{"compound": "Ag2ClI", "space_group": "R-3m, rhombohedral", "method": "GFN1-xTB (tight binding)", "elastic Debye temperature [K]": 161.6}
{"compound": "fcc nickel", "method": "PBE", "elastic Debye temperature [K]": 491.7, "experiment": "Debye temperature = 375 K (fcc)"}